Simulation summary

## InAlSe2(0 1 0) slab (Cc, #9), film thickness 8.7 Å
PET-OMAD-S (machine-learned potential) results
surface energy: 0.15 J/m2

## Sc5As4Se (Immm), (010) surface, 8.1 Å film
hybrid DFT (HSE06) results
remark: doubtful: it includes the strain energy of another functional's geometry
surface energy: 0.69 J/m2

## BeZn3S4(1 0 0) slab (I-42m, #121), film thickness 10.5 Å
vdW-DF2 results
remark: doubtful: it includes the strain energy of another functional's geometry
surface energy: 1.25 J/m2

## TaCo3(1 0 0) slab (I4/mmm, #139), film thickness 7.2 Å
DFT (r2SCAN) results
surface energy: 2.75 J/m2